Within r2SCAN ΔSCF on HSE06 geometries, a Si atom (bonded to 3 C at 1.94 to 1.96 Å and 1 Si at 2.59 Å; 1.6 Å from the defect's centre; 0.5 Å into the 4H-SiC from the interface at the Si face (0001) of 4H-SiC) at an O vacancy with added F (charge -1; 0.8 Å into the amorphous SiO2 from the interface at the Si face (0001) of 4H-SiC) in a stack of SiO$_{2}$/4H-SiC stack with (0001) and (000-1) interfaces (remark: atoms' shifts narrowly missed their lab check; one small model of the interface; the passivant doesn't stay bonded at the defect; the frozen core made Si's shifts 12% too large in test molecules) is found to have a core-level Si 2p binding-energy shift (relative to the same atom without the defect) of -1.01 eV.